orthorhombic MgNiSnO(PO₄)₂ in Pnma, orthorhombic; r2SCAN+U; mean Bader charge (Mg): 1.80 e; mean Bader charge (Ni): 1.40 e; mean Bader charge (Sn): 2.67 e; mean Bader charge (P): 3.89 e; mean Bader charge (O): -1.52 e
orthorhombic NbVRhPt in Pmmm, orthorhombic; r²SCAN; mean Bader charge (Nb): 1.19 e; mean Bader charge (V): 1.03 e; mean Bader charge (Rh): -0.83 e; mean Bader charge (Pt): -1.39 e
trigonal RbKCeCl₆ in P3̄1c, trigonal; r2SCAN+rVV10; mean Bader charge (Rb): 0.89 e; mean Bader charge (K): 0.87 e; mean Bader charge (Ce): 2.22 e; mean Bader charge (Cl): -0.66 e
Gd6TcO12 in R-3; r²SCAN; mean Bader charge (Gd): 2.15 e; mean Bader charge (Tc): 2.56 e; mean Bader charge (O): -1.29 e
orthorhombic LaMn₅Si₃ in Cmcm, orthorhombic; r²SCAN; mean Bader charge (La): 1.57 e; mean Bader charge (Mn): 0.32 e; mean Bader charge (Si): -1.05 e
Li2UTi2Se6 in C2/m; r²SCAN; mean Bader charge (Li): 0.91 e; mean Bader charge (U): 1.91 e; mean Bader charge (Ti): 1.64 e; mean Bader charge (Se): -1.16 e
hexagonal Zr₄InC₃ in P6₃/mmc, hexagonal; r²SCAN; mean Bader charge (Zr): 1.81 e; mean Bader charge (In): -0.96 e; mean Bader charge (C): -2.10 e
orthorhombic HfZnGa in Imma, orthorhombic; r²SCAN; mean Bader charge (Hf): 1.09 e; mean Bader charge (Zn): -0.45 e; mean Bader charge (Ga): -0.64 e
monoclinic Li₅MoO₅ in C2/m, monoclinic; r2SCAN+U; mean Bader charge (Li): 0.89 e; mean Bader charge (Mo): 2.65 e; mean Bader charge (O): -1.42 e
orthorhombic ScAl₅ in Cmmm, orthorhombic; r²SCAN; mean Bader charge (Sc): 1.26 e; mean Bader charge (Al): -0.25 e
Cu4TeSe3 in Pmn21; r²SCAN; mean Bader charge (Cu): 0.42 e; mean Bader charge (Te): -0.12 e; mean Bader charge (Se): -0.53 e
orthorhombic RbCeMnS₃ in Cmcm, orthorhombic; r2SCAN+rVV10; mean Bader charge (Rb): 0.83 e; mean Bader charge (Ce): 1.86 e; mean Bader charge (Mn): 1.12 e; mean Bader charge (S): -1.27 e
tetragonal AuSnBi₂ in P4/nmm, tetragonal; r2SCAN+rVV10; mean Bader charge (Au): -0.82 e; mean Bader charge (Sn): 0.73 e; mean Bader charge (Bi): 0.05 e
rhombohedral Ca₂Mg₃Al in R3̄m, rhombohedral; r²SCAN; mean Bader charge (Ca): 1.26 e; mean Bader charge (Al): -2.73 e
CdZn2O3 in Cc; r²SCAN; mean Bader charge (Cd): 1.20 e; mean Bader charge (Zn): 1.27 e; mean Bader charge (O): -1.25 e
monoclinic C₂H₅CuO₄P in P2₁/c, monoclinic; r2SCAN+rVV10; mean Bader charge (Cu): 1.28 e; mean Bader charge (H): 0.30 e; mean Bader charge (C): -0.41 e; mean Bader charge (P): 3.69 e; mean Bader charge (O): -1.41 e